{"formula": "LaAlTa2O8", "sg": "Cm, No. 8", "case": "neutral vacant aluminum site, 48 atoms per supercell", "xc": "r²SCAN", "average outward displacement of the defect's nearest neighbors [angstrom]": 0.299, "displacement d_max of the most displaced host atom [angstrom]": 0.874}
{"formula": "Nb2AsP", "sg": "C2", "case": "Si substituting for P (site 2 of 2), 1 in 9", "xc": "SG4", "remark": "doubtful: it includes the strain energy of another functional's geometry", "energy of substitution [eV]": 1.42}